Simulation summary

PBEsol gives YGeTe (P4/nmm, tetragonal) an electrical resistivity at 300 K of 49 μΩ-cm. PBEsol gives Cs$_4$K$_2$Rb$_2$Se$_3$S (Fmm2, orthorhombic) a V/N of 43 Å^3/atom. HSE06 predicts that scandium indium sulfide (ScInS$_3$) (R3c, rhombohedral) (on the lattice of ScBiS3) has a calculated min. direct gap of 2.232 eV. PBEsol predicts that intermetallic Nb$_5$In (P4/mmm, tetragonal) has a lowest zone-center optical phonon frequency (negative if imaginary) of 88.47 1/cm. SevenNet-l3i5 (machine-learned potential) gives Al$_5$As$_3$Se$_3$ (Pmm2, orthorhombic) a formation energy of -0.7 eV per atom. r2SCAN gives potassium thorium copper sulfide (K$_2$ThCu$_2$S$_4$) (C2/m, monoclinic) (remark: without LO-TO splitting) a top zone-centre optical mode of 310 1/cm. PBEsol gives Al$_4$AsSb$_3$ (I$\bar{4}$2m, tetragonal) (on the lattice of Ga4AsSb3) an average distance from each atom to its closest neighbor of 2.536 angstrom and a mean distance d$_{avg}$ of the 4 nearest atoms from the Al site of 2.601 angstrom. BEEF-vdW predicts that intermetallic VPd$_5$ (Cmmm, orthorhombic) has an electronic density of states near the Fermi level (within about 0.2 eV) of 1.095 states/eV per atom, a spin polarization near the Fermi level of 45.49 % and a highest spin magnetic moment among all atomic sites of 1.102 μ_B. vdW-DF2 predicts that CsNbO$_3$ (caesium niobate) (R3m, rhombohedral) has a conduction-band effective mass of 1.39 m₀. r2SCAN-L predicts that intermetallic Cu$_4$PtAl$_5$ (P4/mmm, tetragonal) has an electronic density of states near the Fermi level (within about 0.2 eV) of 0.241 states/eV per atom. r2SCAN+SOC predicts that MoSn$_3$S$_6$Se$_2$ (C2/m, monoclinic) (remark: doubtful: it includes the strain energy of another functional's geometry) has a formation energy of -0.4 eV per atom. GFN1-xTB (tight binding) gives GeSi$_{11}$ (Pmm2, orthorhombic) a calculated band gap of 0.4 eV. r2SCAN predicts that MgGeP$_2$O$_8$ (C2/m, monoclinic) (+2% uniaxial strain along [001]) has a total (electronic + ionic) dielectric constant of 9. PET-OMat-S (machine-learned potential) predicts that Pb$_2$SeTe (P4/nmm, tetragonal) (+2.4% biaxial strain in the (001) plane, other dimensions held) has a lowest zone-center optical phonon frequency (negative if imaginary) of -58.88 1/cm. HSE06 gives magnesium cadmium zinc oxide (Mg$_2$CdZnO$_4$) (Amm2, orthorhombic) a calculated band gap of 2.9 eV. PET-OMat-S (machine-learned potential) predicts that Mg$_2$SeTe (R3m, rhombohedral) (-3.6% biaxial strain in the (0001) plane) has an elastic strain energy of 17.57 meV/atom and a mean in-plane normal stress in the tension-positive convention of -2.663 GPa. HSE12 gives PtSe$_2$ (platinum diselenide) (Fd$\bar{3}$m, cubic) a calculated band gap of 1.5 eV. When PtSe2 (1T, P-3m1) is measured, the band gap is 0.62 eV (film, bilayer, scanning tunneling spectroscopy). r2SCAN gives intermetallic Mn$_3$Pb (Fm$\bar{3}$m, cubic) (remark: not the ground state) an electronic density of states near the Fermi level (within about 0.2 eV) of 0.901 states/eV per atom, a ⟨v$_F$⟩ of 3.148 10⁵ m/s, a spin polarization near the Fermi level of -70.06 % and a highest spin magnetic moment among all atomic sites of 4.099 μ_B. rVV10 predicts that gamma-H$_4$NBr (+0.75% uniaxial strain along [100]) has a calculated min. direct gap of 3.959 eV. PET-OMat-S (machine-learned potential) predicts that Ge3As4 (Fd-3m) has a K$_0$ of 56 GPa. M06 gives cadmium hafnium nitride (CdHfN$_2$) (R$\bar{3}$m, rhombohedral) a calculated min. direct gap of 3.891 eV. r2SCAN predicts that Cs$_4$Au$_2$SbP (Amm2, orthorhombic) has a V/N of 39 Å^3/atom. PET-OMat-S (machine-learned potential) gives Li$_2$PbGeS$_4$ (I$\bar{4}$2m, tetragonal) a V/N of 21 Å^3/atom. r2SCAN+rVV10 gives SnBr2 (C2/m) (on the lattice of SnCl2) an average distance from each atom to its closest neighbor of 2.840 angstrom and a d$_{avg}$ (Br site to first-shell neighbours) of 2.898 angstrom.